Computed values

Crystal	System	Method	Remark	Quadrupole coupling C_Q of ¹⁷O [MHz]
amorphous Ga-Zn oxide (Ga:Zn = 1:2)	O atom (bonded to 2 Ga and 1 Zn at 1.80 to 1.98 Å), defect-free, quenched sample 3	LAK on r2SCAN geometries	such values missed their lab check; a learned potential made the glass	3.98